First-principles data

HSE06 predicts that Fe incorporated on the Al sublattice (Fe_Al) in corundum (Al2O3) (charge -1, spin 2, about C1 symmetry, nucleus: Al with 6 O at 1.86 to 1.99 Å, 3.44 Å from the atom with the most spin) (remark: the isotropic part lacks core polarization) has an isotropic hyperfine parameter a for ²⁷Al of 1.65 MHz and a ²⁷Al anisotropic hyperfine constant b (A∥ = a + 2b) of 0.56 MHz.
DD-PBE0 on HSE06 geometries predicts that C incorporated on the Al sublattice (C_Al) in AlN (charge 0, spin 1/2, about Cs symmetry, nucleus: Al with 4 N at 1.85 to 1.99 Å, 3.06 Å from the atom with the most spin, mean of 2 alike) (remark: the isotropic part lacks core polarization) has an isotropic hyperfine parameter a for ²⁷Al of 14.9 MHz and a ²⁷Al anisotropic hyperfine constant b (A∥ = a + 2b) of 1.43 MHz.